Calculated properties

When the reaction O-H* + O-VCl3* → (O)2VCl2* + HCl (later ligand exchange; following O-H* + VCl4 → O-VCl3* + HCl; the grafted V is bonded to one O and one OH of the surface) on OH-covered a-SiO₂ with 4.1 OH nm⁻² (1.45 nm² cell) is calculated with HSE06-D3(BJ)//r2SCAN+rVV10 with a CCSD(T) cluster correction (remark: r2SCAN+rVV10 missed its lab check on barriers; one patch of a glass that a learned potential made), the ΔE‡ is 0.94 eV and the activation energy of the reverse reaction starting from the adsorbed products is 0.63 eV.